Calculated properties

Q: What does r2SCAN meta-GGA give for Y₃InC₂ (space group No. 63)?
A: The bulk modulus B0 is 72 GPa.

Task: estimate the r2SCAN meta-GGA result for BaMn₂As₂ (space group No. 139).
Answer: bulk modulus B0 50 GPa